Computed values

## p(2×2) asymmetric-dimer phase of bare Si(100), band of the symmetric N-C stretch of CH3 bonded to N (the lower in wavenumber of 2 such; one mode per cell) at the reacting site after the step HfCp(NMe2)3 → Hf(C5H5)(NMe2)2* + NMe2*, 1.2 nm² cell
DFT (PBEsol) results
remark: the product may have lower forms
d_avg of the bonds involved in the stretching mode: 1.473 Å